amorphous Al55B45 oxide by r²SCAN with HSE06's shift (remark: a learned potential made the glass) -> calculated Tauc gap 6.61 eV, n(633 nm) 1.590
amorphous Zr₀.₅Nb₀.₄Bi₀.₁O₂.₁₅ by r2SCAN (remark: a learned potential made the glass) -> εs 22.7
amorphous Zr₀.₅₅Nb₀.₄₅O₂.₂₃ by r2SCAN (remark: a learned potential made the glass) -> εs 21.9
amorphous silicon aluminum oxynitride (Al/(Si+Al) = 0.05, N/(N+O) = 0.33) by r2SCAN (remark: a learned potential made the glass) -> εs 5.30
amorphous silicon aluminum boron oxynitride (Al/(Si+Al+B) = 0.43, B/(Si+Al+B) = 0.07, N/(N+O) = 0.12) by r²SCAN with HSE06's shift (remark: a learned potential made the glass) -> calculated Tauc gap 6.15 eV, n(633 nm) 1.599
amorphous Si₀.₅Al₀.₃₆Ca₀.₁₄O₁.₆₈ by r²SCAN+rVV10 (remark: a learned potential made the glass) -> density 2.659 g cm⁻³, elastic modulus 81.9 GPa, average cation coordination 4.43, average bond length 1.845 Å, energy of formation -3.11 eV atom⁻¹
amorphous Si59La35B6 oxide by r2SCAN (remark: a learned potential made the glass) -> εs 10.7
amorphous Ge₀.₃₆Sb₀.₁₄S₀.₅ by r²SCAN with HSE06's shift (remark: a learned potential made the glass) -> n(1550 nm) 3.260
amorphous Ge35Te39Se26 by r²SCAN with HSE06's shift (remark: a learned potential made the glass) -> n(1550 nm) 3.601
amorphous Si₀.₃₇S₀.₆₃ by r²SCAN+rVV10 (remark: a learned potential made the glass) -> density 1.686 g cm⁻³, elastic modulus 13.4 GPa, average coordination number 2.75, average bond length 2.157 Å, energy of formation -0.572 eV atom⁻¹
amorphous Si₀.₅Al₀.₃₄Y₀.₁₆O₁.₇₅ by r2SCAN (remark: a learned potential made the glass) -> εs 7.01
amorphous Hf56Lu30Ta14 oxide by r²SCAN+rVV10 (remark: a learned potential made the glass) -> density 9.107 g cm⁻³, elastic modulus 132 GPa, average cation coordination 6.23, average bond length 2.127 Å, energy of formation -3.64 eV atom⁻¹